Computed values

- Ta2O5 (Pmmn, No. 59), +2.25% isotropic strain within the (001) plane: PET-OMat-S (machine-learned potential) (remark: without LO-TO splitting) highest zone-center phonon frequency 886 cm⁻¹
- FeCo2Pt (Pmm2, No. 25), +2.4% axial strain in the [010] direction: AM05 net magnetic moment 1.57 μB per atom